First-principles data

* monoclinic Cd₃O₂Cl₂(001) surface in No. 14, 6.0 Å thick film: DFT-PBEsol surface energy 0.5 J/m²
* TaMoIr4Co2 in Pm: DFT-PBEsol volume 14 Å³ per atom
* tetragonal Ti₂Ga₅(100) surface in No. 127, 18.1 Å thick film: PBEsol+D3(BJ)+SOC density of states within about 0.2 eV of the Fermi level 0.749 states/eV per atom
* hexagonal LaAg₂Sn(112̄0) surface in No. 194, 11.9 Å thick film: optB88-vdW work function 3.9 eV
* rhombohedral PbSnSeTe in No. 166, tellurium-site sulfur (S_Te) (next to 6 Sn), substitution level 1/8: DFT (LDA) (remark: doubtful: the cells may differ in a second way, such as a distortion that only some of them made, so their differences needn't come from the stated change) computed widest gap near the Fermi level 0.248 eV, computed gap between filled and empty levels 0.248 eV
* Na2H6PtO6 in P-3: HISS computed widest gap near the Fermi level 5.481 eV, computed gap between filled and empty levels 5.481 eV
* monoclinic SrYNi₂Ge₄ in No. 5: DFT-PBEsol density of states within about 0.4 eV of the Fermi level 0.422 states/eV per atom
* triclinic As₂SSe₂ in No. 2, arsenic-site tin (Sn_As) (next to 3 Se), substitution level 1/12: HSE06+D3(BJ) (remark: doubtful: it includes the strain energy of another functional's geometry) substitution energy -0.2 eV
* tetragonal MnFe₂PtNi₂(110) surface in No. 99, 3.7 Å thick film: DFT-r2SCAN (remark: not the ground state) work function 4.7 eV
* PbSe in P63/mmc, (11-20) surface, 4.2 Å film: DFT-r2SCAN mean distance to the nearest neighbour 2.836 Å, distance between the film's outermost nuclei 1.887 Å, shortest distance between two atoms 2.836 Å
* monoclinic Cd₅Pb₃Sn₂Se₄Te₆ in No. 5: DFT-HSE06 (remark: doubtful) computed band gap 0.5 eV
* monoclinic ordered In₀.₆Al₀.₄P(010) surface in No. 8, 4.0 Å thick film: DFT-PBEsol electron affinity 3.8 eV
* tetragonal SrCo₂N₂ in No. 140: DFT-PBEsol lowest optical phonon at the zone centre (negative if imaginary) 81.15 cm⁻¹
* tetragonal Mg₂FeRh₄Ge in No. 123, neutral germanium antisite on the iron site (Ge_Fe), 32-site supercell, all Δμ = 0 relative to the elemental phases: r²SCAN+rVV10 formation energy -1.1 eV
* TaNbMoP3 in Cm, neutral Ta-on-Mo antisite, 36-atom cell: vdW-DF3-opt1 density of states within about 0.4 eV of the Fermi level 0.354 states/eV per atom
* tetragonal Ba₂Sr₂Se₃Te in No. 139: DFT-HSE06 elastic constant C44 17.46 GPa, energy of mixing from Ba4Se3Te and Sr4Se3Te in the I4/mmm structure 34.79 meV/atom, Poisson's ratio (Hill average) 0.245, longitudinal speed of sound in a polycrystal 3.815 km/s, transverse speed of sound in a polycrystal 2.218 km/s, elastic Debye temperature 222.5 K
* rhombohedral RaB₂SnO₆ in No. 148, neutral native boron interstitial (Bᵢ), 40-site supercell, all Δμ = 0 relative to the elemental phases: DFT-HSE06 (remark: doubtful: it includes the strain energy of another functional's geometry) formation energy 7.3 eV
* La5Ag4 in C2/m, (010) surface, 6.0 Å film: DFT-r2SCAN mean distance to the nearest neighbour 3.027 Å, distance between the film's outermost nuclei 4.294 Å, shortest distance between two atoms 2.877 Å
* tetragonal Ti₃Se in No. 82: BEEF-vdW density of states within about 0.4 eV of the Fermi level 0.899 states/eV per atom
* orthorhombic Al₅P₂AsSb₂(100) surface in No. 44, 6.1 Å thick film: MS2 computed band gap 0.4 eV
* Sc3NiZn2 in Cmmm: DFT-r2SCAN lattice constant a 4.651 Å, lattice constant b 13.79 Å, lattice constant c 3.264 Å, density 5.143 g/cm³, mean distance to the nearest neighbour 2.773 Å, shortest distance between two atoms 2.698 Å
* rhombohedral V₂CS in No. 166, sulfur-site phosphorus (P_S), substitution level 1/7: DFT (LDA) (remark: doubtful: it includes the strain energy of another functional's geometry) substitution energy 0.9 eV
* trigonal ordered Cd₀.₇₅Hg₀.₂₅Te in No. 156: DFT-r2SCAN computed smallest direct gap 0.570 eV; vs lab value: Cd0.75Hg0.25Te (alloy, F-43m): optical gap 1.15 eV (film, electrodeposited as x = 0.72, annealed at 300 C with Hg loss, optical absorption)
* PdCu4Zn5 in P4/mmm: MACE-MPA-0 (machine-learned potential) (remark: without LO-TO splitting) highest zone-center phonon 185 cm⁻¹
* tetragonal Mg₂YAu₂(100) surface in No. 139, 6.1 Å thick film: DFT-r2SCAN work function 3.6 eV
* monoclinic NaSr₂RuO₆ in No. 14, neutral sodium antisite on the strontium site (Na_Sr), 40-site supercell, all Δμ = 0 relative to the elemental phases: DFT-PBEsol (remark: doubtful) formation energy 4.1 eV
* monoclinic ZrTi₂Pd₃GeSi₂ in No. 8: DFT-HSE06 computed band gap 1.0 eV
* RbAuHgS2 in P-1: DFT-PBEsol computed widest gap near the Fermi level 1.446 eV, computed gap between filled and empty levels 1.446 eV
* triclinic Co₂Pt₂Ni₃ in No. 2: DFT-r2SCAN computed band gap 0.0 eV
* tetragonal TiCoAl(100) surface in No. 107, 4.2 Å thick film: DFT-PBEsol work function 3.9 eV
* TlCl in Fm-3m, (001) surface, 9.5 Å film: LAK (remark: doubtful: it includes the strain energy of another functional's geometry) surface energy 0.1 J/m²
* rhombohedral Ta₃W₃Mo in No. 160, molybdenum-site rhenium (Re_Mo), substitution level 1/4: DFT-HSE06 density of states within about 0.4 eV of the Fermi level 0.498 states/eV per atom